DFT results

amorphous Ga-Zn mixed oxide with a molar Ga-to-Zn ratio of 1:2, Zn atom (with a share of the trapped electrons; neighbours O at 1.89, 2.03 and 2.28 Å; nearest metal Zn at 2.47 Å; 3.88 Å from the defect) at interstitial H (charge -1; as a hydroxyl; nearest metals Zn at 2.4 Å, Zn at 2.4 Å, Zn at 2.7 Å, Zn at 2.9 Å and Ga at 3.3 Å) by DFT (r2SCAN) (remark: not checked against measurements; a learned potential made the glass; metals trap two of the electrons, and in HSE06 such forms are almost never as stable as charge +1; includes a lasting rearrangement of the glass; without the cell's charged background, about 0.2 eV higher per unit of positive charge; with the core hole its sign may differ) → ΔEB(Zn 1s, initial state) with respect to the pristine-film Zn average 0.78 eV, initial-state chemical shift of the Zn 1s XPS binding energy from the same atom's defect-free value 0.49 eV